We ran r2SCAN ΔSCF on the Ti(Hf)–Mg(Hf) pair in monoclinic HfO2 (charge 0, atom: Mg with 7 O at 2.03 to 2.40 Å, part of the defect) (remark: such values missed their lab check, which had only other elements; the frozen core may make Mg's shifts 10 to 20% too large) and found that its core-level Mg 2p binding-energy shift (relative to Mg on Hf's site at charge -2) is 0.57 eV, its initial-state part of the Mg 2p shift (relative to Mg on Hf's site at charge -2) is 0.57 eV and its final-state (screening) part of the Mg 2p shift (relative to Mg on Hf's site at charge -2) is 0.00 eV.